When TiHf$_{2}$Si$_{3}$C$_{6}$ (space group Cm, #8) is calculated with PBE, the crystal density is 6.079 g/cm^3, the mean distance to the closest neighbouring atom is 1.963 Å, the unit-cell edge length a is 5.660 Å, the lattice constant b is 9.805 Å, the unit-cell parameter c is 5.836 Å and the lattice angle β of the conventional cell is 108.8 degrees.

We ran PBE on the (100) surface of Ti2Co4AgAl (space group Cmmm) (12.1 Å film) and found that its work function is 4.13 eV.

When a (111) slab of L12 Pd$_{3}$Co (6.7 Å thick layer) is calculated with PBE, the DOS within ~0.2 eV of E$_{F}$ is 1.440 states/eV per atom, the spin polarisation near the Fermi level is -70.74 % and the highest spin moment of any atom is 2.159 μ_B.

We ran r2SCAN on ZrHfCa$_{2}$S$_{6}$ (space group Pmc2$_{1}$, #26) (remark: doubtful: it includes the strain energy of another functional's geometry) and found that its ΔE$_{mix}$ vs. Pnma CaZrS$_{3}$ and Pnma CaHfS$_{3}$ is 0.190 meV atom⁻¹.

We ran PBE on F substituting for S (site 2 of 3) in ordered MoS$_{1.5}$Se$_{0.5}$ (space group P3m1, #156) (1 out of 12) (remark: doubtful: it includes the strain energy of another functional's geometry) and found that its substitution energy E$_{sub}$ is -0.35 eV.

We ran r2SCAN on Pb substituting for In (site 2 of 3) in AlIn$_{3}$Sc$_{2}$N$_{6}$ (space group Pm, #6) (1 out of 6) and found that its unit-cell edge length a is 5.577 Å, its lattice constant b is 3.221 Å, its unit-cell parameter c is 7.929 Å, its doped-site bond distance d$_{avg}$, averaged over the 6 nearest neighbours is 2.451 Å and its volume change per atom is 2.498 %.

When ZnRu$_{2}$Si (space group P4/mmm, #123) is calculated with PET-OMAD-S (machine-learned potential), the E$_{f}$ is -0.39 eV/atom.

When C substituting for As (site 2 of 5) in InGa4As5 (space group Cm) (1 in 15) is calculated with r2SCAN (remark: doubtful: it includes the strain energy of another functional's geometry), the substitution energy E$_{sub}$ is 2.28 eV.

We ran LDA on a (111) slab of Ge (H-terminated 10.0 Å slab) and found that its surface energy γ relative to the bulk crystal and gas-phase H$_{2}$ is 0.166 J m⁻².

We ran r2SCAN+D3(BJ) on a sheet of WSTe (remark: doubtful) and found that its electron affinity χ is 4.54 eV.

When a sheet of HfSeTe (space group P3m1) (4 layers) is calculated with LDA (VWN), the DOS within ~0.2 eV of E$_{F}$ is 0.238 states/eV per atom.

We ran HSE06 on cubic TiSrO$_{3}$ (space group Pm$\bar{3}$m, #221) and found that its theoretical E$_{gap}$ is 3.25 eV. Experiment gives it a band gap of 3.2 eV (bulk).

We ran r2SCAN on S substituting for N (next to 1 Hf, 3 Ti and 2 Zr) in HfZr2Ti3N6 (space group Cm) (4.17% S) and found that its DOS within ~0.4 eV of E$_{F}$ is 0.381 states/eV per atom.

We ran optB88-vdW on a neutral O vacancy defect (3-fold site) in polar orthorhombic ZrO$_{2}$ (24-atom simulation cell, Zr-rich chemical potentials) (remark: doubtful: it includes the strain energy of another functional's geometry) and found that its E$_{form}$ is 0.94 eV.

When VMoCo4 (space group C2/m) is calculated with PBE, the E$_{f}$ is -0.02 eV/atom.

When a neutral Ge vacancy defect in Si$_{2}$GeO$_{6}$ (space group C2, #5) (simulation box of 36 atoms) is calculated with PBEsol, the net magnetic moment of the simulation cell (spin only) is 4 μ_B.

We ran PBE on YF$_{3}$ (space group Pm$\bar{3}$m, #221) and found that its effective mass of electrons is 0.66 m₀.

When CdMgTeSe (space group I2$_{1}$2$_{1}$2$_{1}$, #24) is calculated with PET-OMat-S (machine-learned potential), the bulk modulus B$_{0}$ is 39 GPa.

When a neutral S vacancy defect in a sheet of ordered GaSe$_{0.5}$S$_{0.5}$ (simulation box of 36 atoms) is calculated with PBE (remark: doubtful), the ionization potential is 5.65 eV.

When Fe substituting for Mn in MnS (space group R$\bar{3}$m, #166) (1 out of 14) is calculated with SevenNet-l3i5 (machine-learned potential), the substitution energy E$_{sub}$ is 1.13 eV.

We ran PBEsol on a sheet of 1T-TiSe$_{2}$ (3 ML) and found that its work function is 5.41 eV.

We ran PET-OMat-S (machine-learned potential) on AlB$_{3}$N$_{2}$AsP (space group Cm, #8) and found that its E$_{f}$ is -0.14 eV/atom.

We ran PBEsol on a neutral Zr vacancy defect in ZrSiO (space group P4/nmm, #129) (relative to the pure elements, supercell of 24 atoms) and found that its E$_{form}$ is 3.02 eV.

When CoNiSi2 (space group Pmc21) is calculated with PET-OMat-S (machine-learned potential), the mean atomic volume is 11.9 Å³/atom.